Calculations on wet-chemical scission of the organosilicate low-k model compound Si(CH3)2(OH)–OSiH3 at its Si–O bond by HF2⁻ plus NH4⁺ in aqueous medium (3 further explicit waters, etchant at 1 mol/L, its parts already together, associative path) with ωB97M-V/C-PCM//B3LYP-D4 (remark: this method missed its lab check; the change with temperature is unreliable) yield a per-bond log10 TST rate (rate in s⁻¹) for 1 M preassociated etchant at T = 80 °C of 0.0.
With r2SCAN, we obtain for Sb on W's site in W (space group Im-3m) a q_Bader(Sb) of -0.36 e, a magnetic moment on the Sb atom of 0 μB and a minimum Sb-W distance of 2.80 Å.
Calculations on the band of the rock of CH3 bonded to N (the higher in wavenumber of 2 such; 3 modes per cell) at the reacting site after the step O-H* + Hf(NMe2)4 → O-Hf(NMe2)3* + HNMe2 on 4H-SiC(0001):OH (1 OH per top Si) (1.0 nm² cell) with r2SCAN+rVV10 (remark: an idealized termination; the product may have lower forms) yield a portion of the band attributable to the stated motion of 67 %.
Calculations on one impact of a neutral 5 eV O atom on bare Cu(111) (incident along the normal, on a line that passes 0.71 Å from Cu at the top and 1.90 Å from Cu at the top, slab at 0 K, depths below the host's highest atom, negative above it) with r2SCAN molecular dynamics (remark: the total energy wasn't well conserved; one trajectory, not a mean) yield a kinetic energy of the substrate at t = 1.2 fs of 0.00 eV, a kinetic energy of the substrate at t = 9 fs of 0.02 eV, a kinetic energy of the substrate at t = 15.8 fs of 0.05 eV, a kinetic energy of the substrate at t = 22.2 fs of 0.80 eV, a kinetic energy of the substrate at t = 24.7 fs of 2.14 eV and a kinetic energy of the substrate at t = 32.5 fs of 2.79 eV.
With r2SCAN, we obtain for brittle cleavage along a (111) sheet of Re solutes occupying Ir lattice sites in cubic Ir (space group Fm-3m, cubic) (3.91 Re per nm² or 1 per 4 primitive cells of the plane, neutral cell, cut between atomic planes 2.22 Å apart, with Re on the relaxed surface after cleaving) a WF (of the face with Re) of 5.49 eV.
Calculations on an ordered monolayer of the carboxylic acid C12H22O2 (R-COOH → RCOO* + ½ H2, R = undec-10-enyl) on (110) face of bare tantalum (3.72 molecules per nm², 2 per cell) with rev-vdW-DF2 (remark: this kind of calculation missed its lab check; such changes were mostly too negative; a carboxylate has bent over, and binds through its carbon too) yield a work function change upon coating of -1.12 eV.
Calculations on Ba-doped antipolar orthorhombic Pbca HfO2 with 6.25% Ba on the cation sites and 3.12% charge-compensating O vacancies on the O sites (clamped to the polar phase's (111) plane at +2% biaxial strain, in its own lowest orientation, one quasi-random Hf30Ba2O62 cell) with LDA (remark: not checked against measurements) yield a shortest axis of the pseudocubic unit cell of 4.991 Å, a middle pseudocubic lattice parameter of 5.104 Å and a longest pseudocubic lattice parameter of 5.265 Å.
Calculations on an unsupported (110) film with a thickness of 3.11 nm, made of tetragonal CuAl2 (space group I4/mcm, tetragonal) (29 atomic layers, both faces Al-terminated and cut 1.35 Å above the next Al layer, with 4.9 N atoms/nm² adsorbed in an ordered layer on the top face, 300 K, current along [001]) with r2SCAN (remark: not checked against measurements) yield a ballistic conductance per unit width for a Fermi level shift of -0.2 eV of 24.7 G₀/nm, a ballistic conductance per unit width for a Fermi level shift of -0.1 eV of 23.3 G₀/nm, a ballistic conductance per unit width for a Fermi level shift of +0.1 eV of 23.7 G₀/nm and a ballistic conductance per unit width for a Fermi level shift of +0.2 eV of 25.6 G₀/nm.
With r2SCAN on HSE06 geometries, we obtain for a substitutional S dopant complexed with a substitutional Zn dopant in Si (charge +1, spin 1/2, about Cs symmetry, nucleus: Si with 3 Si at 2.33 to 2.35 Å and 1 Zn at 2.34 Å, 3.97 Å from the atom with the most spin) (remark: probably depends on the cell's size; rough, as it's sensitive to the k-mesh; the isotropic part lacks core polarization) a Fermi-contact hyperfine coupling a for silicon-29 of 6.31 MHz and an axial spin-dipolar term b of the ²⁹Si A-tensor (A∥ = a_iso + 2b) of -1.36 MHz.
Calculations on an O atom (bonded to 4 In; 2.43 Å from the defect) at an O vacancy holding two H (charge 0; as two H on metals; the missing O was bonded to 4 In; nearest metals In at 2.0 Å, In at 2.2 Å, In at 2.3 Å, In at 2.4 Å and In at 3.3 Å) in amorphous In2O3 with HSE06 on r2SCAN geometries (remark: such values missed their lab check; a learned potential made the glass; the sign means little, as η is near 1) yield a ¹⁷O quadrupolar coupling constant C_Q of -1.23 MHz.
Calculations on a Cl atom (bonded to P) of intact adsorbed PCl3 on clean (0001) surface of ruthenium (coverage 0.99 per nm²) with PBEsol ΔSCF on r2SCAN+rVV10 geometries (remark: not checked against measurements; at best metastable, as a reacted form is lower) yield a Cl 2p3/2 binding energy shift relative to Cl bonded to P in gas-phase PCl3 (work function of the adsorbate-free surface added) of -2.17 eV.
With PBE0-D3(BJ)//ωB97X-D3(BJ), we obtain for the reactant complex of the gas-phase ligand exchange Ir(acac)3 + BH3 → IrH(acac)2 + BH2OC(CH3)(CHC(CH3)(O)) (singlet; acac: acetylacetonate) (remark: not checked against measurements) a H − H(separated reactants) at 298 K of -62.1 kJ mol⁻¹.
With HSE06 on r2SCAN+rVV10 geometries, we obtain for polar orthorhombic (Pca21) Hf0.5Zr0.5O2 with N on 3.12% of the anion sites and compensating vacancies on 1.56% of the O sites ((111) film at -2% biaxial strain, one quasi-random Hf16Zr16O61N2 cell, uniform polarization reversal through the tetragonal structure) (remark: not checked against measurements; the tetragonal structure is distorted) an energy barrier for polarization reversal of 40.4 meV per formula unit.
Calculations on one impact of a neutral 50 eV Ar atom on α-quartz SiO2(0001) with 9.7 geminal silanols per nm², after 6.3 exchanges per nm² of OH for F (incident along the normal, aimed at a point 0.1 Å from the highest Si atom, on a line that passes 1.10 Å from F 0.1 Å above the top and 1.50 Å from O 0.4 Å below the top, slab at 0 K, depths below the host's highest atom, negative above it) with r2SCAN molecular dynamics (remark: one trajectory, not a mean) yield an increase in potential energy at t = 206.9 fs of 24.65 eV and an increase in potential energy at t = 288.5 fs of 20.49 eV.
With PBEsol on r2SCAN+rVV10 geometries, we obtain for a shorted capacitor of polar (Pca21) Hf0.5Zr0.5O2 (111) between Rh(111) electrodes (6 cation planes thick, ordered alloy, fcc Rh strained to fit the film, abrupt single-domain model, polarization counted from cubic fluorite, with 1/2 O removed and 1/2 N added for each outermost cation at its top interface, at the bottom electrode) (remark: the same calculation in r2SCAN+rVV10 missed its lab check; includes any change in the interface's bonding) a Φn(P away from electrode) − Φn(P toward electrode) of -0.16 eV.
Calculations on the reaction Ni(tmeda)Cl2* → NiCl2* + tmeda* on Al/Ni-terminated NiAl(110) precovered with 5.5 C2H5 per nm² (1.64 nm² cell, tmeda: tetramethylethylenediamine) with rev-vdW-DF2 (remark: the layer has a lower arrangement that the search missed; the search may have missed a lower arrangement of the layer; DFT didn't follow the whole path) yield a Ni-N bond length in the transition state (breaking bond) of 2.00 Å, a ν_imag of the transition state (magnitude, slab frozen) of 64 1/cm, a transition-state net Bader charge of the adsorbate of -0.63 e and a ZPE difference between transition state and initial state of -0.05 eV.
Calculations on a Hf atom occupying a Ge lattice site complexed with a Si atom occupying a Ge lattice site in alpha-quartz GeO2 (charge 0, atom: Hf with 4 O at 1.94 Å, part of the defect) with r2SCAN ΔSCF (remark: such values missed their lab check, which had only other elements; the frozen core may make Hf's shifts 10 to 20% too large) yield a Hf 4f core-level shift with respect to Hf_Ge in the 0 charge state of 0.06 eV, an initial-state Hf 4f binding-energy shift with respect to the Hf_Ge defect with charge 0 of 0.02 eV and a core-hole screening contribution to the Hf 4f binding-energy shift with respect to substitutional Hf_Ge with charge 0 of 0.04 eV.
Calculations on thermal ALD of Rh on Rh(111) from Rh(MeCp)(chd), then H2O2 (doses: 10 Pa for 2 s then 100 Pa for 10 s, with 5 s purges, chd: 1,3-cyclohexadiene) with a mean-field microkinetic model on r2SCAN+rVV10//rev-vdW-DF2 (worse than guessing on published processes) (remark: this model missed its lab check; the model has no sink for the precursor's carbon, so any that stays limits growth; the slab's lower magnetic state isn't used; self-limited growth) yield a net Rh gain per ALD cycle at a substrate temperature of 300 °C of 3.1 atoms/nm² and a net Rh gain per ALD cycle at a substrate temperature of 400 °C of 2.3 atoms/nm².
With r2SCAN, we obtain for an O atom (bonded to 2 In and 2 Zn; 3.86 Å from the defect) at two interstitial H from a split H2 (charge 0; as one H on metal and a hydroxyl; the metals nearest to either H are Zn at 1.7 Å, Zn at 1.8 Å, Zn at 2.2 Å, In at 2.6 Å and In at 2.8 Å) in a-In–Ga–Zn–O with cation ratio In:Ga:Zn = 2:1:3 (remark: such values missed their lab check; a learned potential made the glass) a ¹⁷O quadrupolar coupling constant C_Q of -2.09 MHz and a quadrupolar asymmetry parameter ηQ of 0.75.
With r2SCAN, we obtain for the Cl_O defect in a-In-Zn-O (In/Zn = 1/5) (at an O site originally bonded to Zn at 1.94 Å, Zn at 1.94 Å, Zn at 2.03 Å, Zn at 2.14 Å, Fermi level at the conduction band minimum, against ½Cl2 and ½O2) (remark: a learned potential made the glass; not checked against measurements; one site in one model; includes a lasting rearrangement of the glass) an E_form, charge state +1 of 0.35 eV.
Calculations on a Nb atom occupying a Hf lattice site complexed with a Sn atom occupying a Hf lattice site in m-HfO2 (charge +1, atom: O with 1 Sn at 2.07 Å, 1 Nb at 2.08 Å and 1 Hf at 2.10 Å, 2.1 Å from the defect) with HSE06 ΔSCF on r2SCAN geometries (remark: such values missed their lab check) yield a ΔEB(O 1s) relative to the same site in the perfect lattice of 0.48 eV and an O 1s XPS chemical shift vs. the mean of all oxygen sites in the defect-free crystal of 0.22 eV.
With r2SCAN+rVV10, we obtain for Fe_5 on clean rutile TiO2(110) (lowest form found, unreacted with the surface) (remark: this method missed its lab check; depends on the slab's thickness) an energy gain per atom on clustering of isolated adatoms (positive if clustering is favorable) of 0.59 eV, an E_detach (one atom to an isolated adatom) of 0.98 eV, a ΔE per atom relative to bulk metal of 1.47 eV, an E_bind per atom, free-atom reference (positive = stable) of 3.42 eV and a ΔE of fission into supported clusters of size 3 and 2 of 1.18 eV.
Calculations on an O atom (bonded to 2 In and 2 Zn; 2.94 Å from the defect) at an O vacancy (charge 0; the missing O was bonded to 3 In and 1 Zn; nearest metals In at 1.7 Å, In at 2.2 Å, Zn at 2.3 Å, In at 2.7 Å and Zn at 3.4 Å) in amorphous InZnO_x (In/Zn = 2/1) with r2SCAN (remark: not checked against measurements; a learned potential made the glass; it may ionize in a larger cell; with the core hole its sign may differ) yield an O 1s XPS binding energy shift (initial-state approximation) referenced to the mean of all O sites in the defect-free film of 0.13 eV and an O 1s binding energy shift without final-state effects, relative to the same atom in the absence of the defect of 0.26 eV.
With transition-state theory with Eckart tunneling on PBE0-D3(BJ)//ωB97X-D3(BJ), we obtain for the gas-phase formation of WF3I3 and HF from WF4I2 and HI by protonolysis (remark: the same calculation in ωB97M-V missed its lab check on rates) a log10 of the bimolecular rate constant in cm³/(molecule·s) at 100 °C (high-pressure limit) of -29.0, a log10 of the bimolecular rate constant in cm³/(molecule·s) at 200 °C (high-pressure limit) of -25.6, a log10 of the bimolecular rate constant in cm³/(molecule·s) at 300 °C (high-pressure limit) of -23.4 and a log10 of the bimolecular rate constant in cm³/(molecule·s) at 400 °C (high-pressure limit) of -21.8.